DFT results

- hohmannite (Fe2O(SO4)2·8H2O): r²SCAN+U+rVV10 2p orbital population per O atom (occupied states) 5.0, barycentre of the filled part of the O 2p band referenced to the valence band edge Ev -3.16 eV
- BiCoSe2 (R-3m): DFT (r2SCAN) 6s orbital population per Bi atom (occupied states) 1.9, band center ε_6s − EF of occupied Bi states -10.94 eV, 6p orbital population per Bi atom (occupied states) 2.8, band center ε_6p − EF of occupied Bi states -2.91 eV, 3d orbital population per Co atom (occupied states) 7.7, band center ε_3d − EF of occupied Co states -1.86 eV
- C16H16Cl2GaNO3 (P-1): r²SCAN+rVV10 2p orbital population per N atom (occupied states) 3.4, barycentre of the filled part of the N 2p band referenced to the valence band edge Ev -5.63 eV, 1s orbital population per H atom (occupied states) 0.6, barycentre of the filled part of the H 1s band referenced to the valence band edge Ev -5.86 eV, 4s orbital population per Ga atom (occupied states) 0.7, barycentre of the filled part of the Ga 4s band referenced to the valence band edge Ev -7.04 eV
- tetragonal LuCmV2O8 (I-4m2, no. 119): DFT (r2SCAN) per-atom curium 5f orbital population (occupied states) 7.1, centroid of the occupied Cm 5f PDOS (VBM set to zero) -0.46 eV, 3d orbital population per V atom (occupied states) 2.9, barycentre of the filled part of the V 3d band referenced to the valence band edge Ev -3.94 eV, 2p orbital population per O atom (occupied states) 4.8, barycentre of the filled part of the O 2p band referenced to the valence band edge Ev -2.92 eV
- triclinic C24H30Ho2O18P6 (P-1, no. 2): r²SCAN+rVV10 3p orbital population per P atom (occupied states) 1.3, barycentre of the filled part of the P 3p band referenced to the valence band edge Ev -6.03 eV, 2p orbital population per O atom (occupied states) 5.0, barycentre of the filled part of the O 2p band referenced to the valence band edge Ev -3.82 eV
- RbFeTe2 (C2/c): r²SCAN+rVV10 5p orbital population per Te atom (occupied states) 4.8, barycentre of the filled part of the Te 5p band referenced to the valence band edge Ev -2.16 eV
- cubic LiVIrGa (F-43m, no. 216): DFT (r2SCAN) 4p orbital population per Ga atom (occupied states) 2.8, barycentre of the filled part of the Ga 4p band referenced to the valence band edge Ev -3.20 eV
- orthorhombic Ca2CuZn (Amm2, no. 38): DFT (r2SCAN) 3d orbital population per Cu atom (occupied states) 9.9, band center ε_3d − EF of occupied Cu states -3.03 eV, 3d orbital population per Zn atom (occupied states) 10, band center ε_3d − EF of occupied Zn states -7.42 eV
- tetragonal Ti2NiPdAu2Al2 (P-4m2, no. 115): DFT (r2SCAN) 3d orbital population per Ti atom (occupied states) 2.9, band center ε_3d − EF of occupied Ti states -2.26 eV, 3d orbital population per Ni atom (occupied states) 8.9, band center ε_3d − EF of occupied Ni states -1.86 eV, 4d orbital population per Pd atom (occupied states) 9.3, band center ε_4d − EF of occupied Pd states -3.62 eV
- tetragonal ordered Ta0.1Nb0.9 (P4/mmm, no. 123): DFT (r2SCAN) 5d orbital population per Ta atom (occupied states) 3.9, band center ε_5d − EF of occupied Ta states -1.66 eV, 4d orbital population per Nb atom (occupied states) 4.2, band center ε_4d − EF of occupied Nb states -1.64 eV
- ScCoB2 (Pnma): DFT (r2SCAN) 3d orbital population per Sc atom (occupied states) 1.9, band center ε_3d − EF of occupied Sc states -2.60 eV, 3d orbital population per Co atom (occupied states) 7.8, band center ε_3d − EF of occupied Co states -2.14 eV, 2p orbital population per B atom (occupied states) 2.7, band center ε_2p − EF of occupied B states -4.24 eV
- Sc3GeTe2 (C2/c): DFT (r2SCAN) 3d orbital population per Sc atom (occupied states) 1.8, band center ε_3d − EF of occupied Sc states -2.69 eV, 4s orbital population per Ge atom (occupied states) 1.5, band center ε_4s − EF of occupied Ge states -8.69 eV, 4p orbital population per Ge atom (occupied states) 3.5, band center ε_4p − EF of occupied Ge states -2.18 eV
- tetragonal La2Pd3Ge4Si (P-4m2, no. 115): DFT (r2SCAN) 5d orbital population per La atom (occupied states) 2.1, band center ε_5d − EF of occupied La states -2.65 eV, 4f orbital population per La atom (occupied states) 0.2, band center ε_4f − EF of occupied La states -1.90 eV, 4d orbital population per Pd atom (occupied states) 9.2, band center ε_4d − EF of occupied Pd states -3.75 eV
- tetragonal Mg2Rh5ZnAs2 (P4/mbm, no. 127): DFT (r2SCAN) 4d orbital population per Rh atom (occupied states) 8.5, band center ε_4d − EF of occupied Rh states -2.70 eV, 3d orbital population per Zn atom (occupied states) 10, band center ε_3d − EF of occupied Zn states -7.24 eV, 4s orbital population per As atom (occupied states) 1.6, band center ε_4s − EF of occupied As states -13.06 eV
- tetragonal MnPt6Zn (P4/mmm, no. 123): DFT (r2SCAN) 3d orbital population per Mn atom (occupied states) 5.5, band center ε_3d − EF of occupied Mn states -2.84 eV, 5d orbital population per Pt atom (occupied states) 9.0, band center ε_5d − EF of occupied Pt states -3.43 eV, 3d orbital population per Zn atom (occupied states) 10, band center ε_3d − EF of occupied Zn states -7.15 eV
- monoclinic Ba4PI2Br (P2/m, no. 10): r²SCAN+rVV10 5p orbital population per Ba atom (occupied states) 6.0, band center ε_5p − EF of occupied Ba states -14.82 eV, 3p orbital population per P atom (occupied states) 4.9, band center ε_3p − EF of occupied P states -2.29 eV, 5p orbital population per I atom (occupied states) 5.7, band center ε_5p − EF of occupied I states -5.47 eV
- tetragonal NaLaCr2O8 (I-4m2, no. 119): DFT (r2SCAN) 5d orbital population per La atom (occupied states) 1.0, barycentre of the filled part of the La 5d band referenced to the valence band edge Ev -2.61 eV, 4f orbital population per La atom (occupied states) 0.2, barycentre of the filled part of the La 4f band referenced to the valence band edge Ev -1.58 eV, 3d orbital population per Cr atom (occupied states) 3.9, barycentre of the filled part of the Cr 3d band referenced to the valence band edge Ev -3.50 eV
- MgZn2Mn3O8 (P1): r²SCAN+U 3d orbital population per Zn atom (occupied states) 9.9, barycentre of the filled part of the Zn 3d band referenced to the valence band edge Ev -5.50 eV, 3d orbital population per Mn atom (occupied states) 4.9, barycentre of the filled part of the Mn 3d band referenced to the valence band edge Ev -4.22 eV, 2p orbital population per O atom (occupied states) 5.2, barycentre of the filled part of the O 2p band referenced to the valence band edge Ev -3.80 eV
- orthorhombic V12RhPt3 (Pmmm, no. 47): DFT (r2SCAN) 3d orbital population per V atom (occupied states) 3.9, band center ε_3d − EF of occupied V states -1.87 eV, 4d orbital population per Rh atom (occupied states) 8.2, band center ε_4d − EF of occupied Rh states -3.75 eV, 5d orbital population per Pt atom (occupied states) 8.7, band center ε_5d − EF of occupied Pt states -4.93 eV
- Ca4Pd5P5 (Cmcm): DFT (r2SCAN) 4d orbital population per Pd atom (occupied states) 9.3, band center ε_4d − EF of occupied Pd states -3.49 eV, 3p orbital population per P atom (occupied states) 4.1, band center ε_3p − EF of occupied P states -3.62 eV
- monoclinic LaMg3Sn2 (C2/m, no. 12): DFT (r2SCAN) 5p orbital population per Sn atom (occupied states) 3.7, band center ε_5p − EF of occupied Sn states -2.71 eV
- tetragonal Ba2Pt3InGa4 (P-4m2, no. 115): DFT (r2SCAN) 5p orbital population per In atom (occupied states) 2.3, band center ε_5p − EF of occupied In states -3.49 eV, 4s orbital population per Ga atom (occupied states) 1.3, band center ε_4s − EF of occupied Ga states -6.31 eV, 4p orbital population per Ga atom (occupied states) 2.2, band center ε_4p − EF of occupied Ga states -3.11 eV
- trigonal Ba4Nb2O9 (P-3m1, no. 164): DFT (r2SCAN) 5p orbital population per Ba atom (occupied states) 5.9, barycentre of the filled part of the Ba 5p band referenced to the valence band edge Ev -10.73 eV, 4d orbital population per Nb atom (occupied states) 2.6, barycentre of the filled part of the Nb 4d band referenced to the valence band edge Ev -3.12 eV, 2p orbital population per O atom (occupied states) 5.1, barycentre of the filled part of the O 2p band referenced to the valence band edge Ev -1.71 eV
- monoclinic Ca2RuSbO6 (P21/c, no. 14): DFT (r2SCAN) 4d orbital population per Ru atom (occupied states) 6.3, barycentre of the filled part of the Ru 4d band referenced to the valence band edge Ev -2.44 eV, 5s orbital population per Sb atom (occupied states) 0.7, barycentre of the filled part of the Sb 5s band referenced to the valence band edge Ev -9.91 eV, 5p orbital population per Sb atom (occupied states) 1.1, barycentre of the filled part of the Sb 5p band referenced to the valence band edge Ev -6.74 eV
- monoclinic Li4BiCuO6 (C2, no. 5): DFT (r2SCAN) 2p orbital population per O atom (occupied states) 5.1, barycentre of the filled part of the O 2p band referenced to the valence band edge Ev -2.22 eV
- C3H9F5OSiTe (P21/c): r²SCAN+rVV10 2p orbital population per O atom (occupied states) 5.1, barycentre of the filled part of the O 2p band referenced to the valence band edge Ev -3.31 eV, 5s orbital population per Te atom (occupied states) 0.7, barycentre of the filled part of the Te 5s band referenced to the valence band edge Ev -11.05 eV, 5p orbital population per Te atom (occupied states) 1.0, barycentre of the filled part of the Te 5p band referenced to the valence band edge Ev -7.08 eV
- rhombohedral Mn3VS6 (R3, no. 146): DFT (r2SCAN) 3d orbital population per Mn atom (occupied states) 5.2, band center ε_3d − EF of occupied Mn states -3.72 eV, 3d orbital population per V atom (occupied states) 3.7, band center ε_3d − EF of occupied V states -2.14 eV, 3p orbital population per S atom (occupied states) 4.8, band center ε_3p − EF of occupied S states -3.57 eV
- tetragonal Hf5N4 (I4/m, no. 87): DFT (r2SCAN) 5d orbital population per Hf atom (occupied states) 2.6, band center ε_5d − EF of occupied Hf states -3.62 eV, 2p orbital population per N atom (occupied states) 4.1, band center ε_2p − EF of occupied N states -5.64 eV
- monoclinic Sc2Pt2Sn (C2/c, no. 15): DFT (r2SCAN) 5p orbital population per Sn atom (occupied states) 3.2, band center ε_5p − EF of occupied Sn states -3.44 eV
- Hf2Co3Sn2 (R3m): DFT (r2SCAN) 5d orbital population per Hf atom (occupied states) 3.2, band center ε_5d − EF of occupied Hf states -2.59 eV, 3d orbital population per Co atom (occupied states) 7.9, band center ε_3d − EF of occupied Co states -1.97 eV, 5s orbital population per Sn atom (occupied states) 1.3, band center ε_5s − EF of occupied Sn states -8.48 eV
- monoclinic AuZn2Ga8 (C2/m, no. 12): DFT (r2SCAN) 4p orbital population per Ga atom (occupied states) 2.1, band center ε_4p − EF of occupied Ga states -3.95 eV
- tetragonal K2TlInSe4 (I-4, no. 82): r²SCAN+rVV10 3p orbital population per K atom (occupied states) 6.0, barycentre of the filled part of the K 3p band referenced to the valence band edge Ev -13.49 eV, 6s orbital population per Tl atom (occupied states) 1.2, barycentre of the filled part of the Tl 6s band referenced to the valence band edge Ev -6.37 eV, 6p orbital population per Tl atom (occupied states) 1.5, 5s orbital population per In atom (occupied states) 1.0